| compound | space group | system | method | remark | lowest stable charge state [e] |
|---|---|---|---|---|---|
| cubic Sc2O3 | Ia-3 | Na on Sc's site, on the 8a site with 6 O neighbours at a mean 2.12 Å | r2SCAN with HSE06 band edges | a further charge may be stable | -2 |
| ordered In0.25Al0.75P | P-43m | Ba-on-In substitution, ordered phase of the alloy | DFT-HSE06 | a further charge may be stable; not checked against measurements | -1 |
| polar orthorhombic zirconium oxide | - | Nb-on-Zr substitution | DFT-HSE06 | a charge may not be stable; the carriers may be the host's own; a further charge may be stable; this method missed its lab check | -5 |